Y-site Hf (HfY) in Ni2 Y1 Zn3 in P6/mmm (1/6 substitution) was studied in DFT (LDA), where its density of states within about 0.4 eV of the Fermi level equals 0.601 states/eV per atom.